Calculated properties

Task: estimate the GGA-PBEsol result for NaBC (space group No. 194) (+3% biaxial strain in the (0001) plane, other dimensions held) (remark: without LO-TO splitting).
Answer: top optical phonon 939 cm⁻¹

Task: estimate the PET-OMAD-S (machine-learned potential) result for HfNb₂Mo (space group No. 123) (+3% shear strain between [001] and [100]) (remark: without LO-TO splitting).
Answer: top optical phonon 213 cm⁻¹

Q: What does r²SCAN+D4 give for RbO₂Cl (space group No. 63) (on the lattice of KO2Cl) (remark: without LO-TO splitting)?
A: The top optical phonon is 839 cm⁻¹.

Task: estimate the GGA-PBEsol result for ZnCN₂ (space group No. 122) (at 6 GPa) (remark: without LO-TO splitting).
Answer: top optical phonon 2136 cm⁻¹

Task: estimate the r²SCAN+D3(BJ) result for C6Br4O6Ru2 (space group C2/m) (at 1 GPa) (remark: without LO-TO splitting).
Answer: top optical phonon 2181 cm⁻¹

Task: estimate the HSEsol result for BaN₂ (space group No. 15) (remark: without LO-TO splitting).
Answer: top optical phonon 1703 cm⁻¹

Task: estimate the r²SCAN result for LuAl (space group No. 221) (+0.8% uniaxial strain along [001]) (remark: without LO-TO splitting).
Answer: top optical phonon 243 cm⁻¹

Q: What does r²SCAN give for V₂Co₃Ni (space group No. 65) (at 2.5 GPa) (remark: without LO-TO splitting)?
A: The top optical phonon is 317 cm⁻¹.

Task: estimate the HISS result for TiC (space group No. 187) (on the lattice of TiN) (remark: without LO-TO splitting).
Answer: top optical phonon 233 cm⁻¹

Task: estimate the GGA-PBEsol result for ZrRh₂Ag (space group No. 123) (remark: without LO-TO splitting).
Answer: top optical phonon 215 cm⁻¹

Q: What does r²SCAN give for Hg3Zn3Se4Te2 (space group Cm) (at 0.5 GPa) (remark: without LO-TO splitting)?
A: The top optical phonon is 208 cm⁻¹.

Q: What does GGA-PBEsol give for Sc2GaN3 (space group C2/m) (remark: without LO-TO splitting)?
A: The top optical phonon is 681 cm⁻¹.

Task: estimate the r²SCAN result for Sb4AlNAs4 (space group I-4) (remark: without LO-TO splitting).
Answer: top optical phonon 390 cm⁻¹

Task: estimate the GGA-PBEsol result for Y2C electride (space group R-3m) (remark: without LO-TO splitting).
Answer: top optical phonon 396 cm⁻¹

Q: What does GGA-PBEsol give for GaAl5N5Sb (space group R3) (remark: without LO-TO splitting)?
A: The top optical phonon is 686 cm⁻¹.

Task: estimate the PET-OMat-S (machine-learned potential) result for WVTiC₃ (space group No. 174) (remark: without LO-TO splitting).
Answer: top optical phonon 659 cm⁻¹

Q: What does r²SCAN give for SrSnS₃ (space group No. 167) (remark: without LO-TO splitting)?
A: The top optical phonon is 349 cm⁻¹.

Task: estimate the GGA-PBEsol result for Cr3Si-type Nb₃Rh (+1.5% biaxial strain in the (001) plane) (remark: without LO-TO splitting).
Answer: top optical phonon 288 cm⁻¹

Task: estimate the HSE06 result for LaNiBi2 (space group P4/nmm) (remark: without LO-TO splitting).
Answer: top optical phonon 167 cm⁻¹

Task: estimate the SOGGA result for ZrNiCuSi2 (space group I-4m2) (remark: without LO-TO splitting).
Answer: top optical phonon 522 cm⁻¹

Task: estimate the r²SCAN result for CaCdSn (space group No. 186) (on the lattice of SrCdSn) (remark: without LO-TO splitting).
Answer: top optical phonon 174 cm⁻¹

Q: What does GGA-PBEsol give for BaAuPb₃ (space group No. 107) (on the lattice of BaAuIn3) (remark: without LO-TO splitting)?
A: The top optical phonon is 162 cm⁻¹.

Task: estimate the r²SCAN result for MgHgS₂ (space group No. 31) (on the lattice of MgHgSe2) (remark: without LO-TO splitting).
Answer: top optical phonon 320 cm⁻¹

Task: estimate the GGA-PBEsol result for Sc3PdC (space group I4/mcm) (remark: without LO-TO splitting).
Answer: top optical phonon 559 cm⁻¹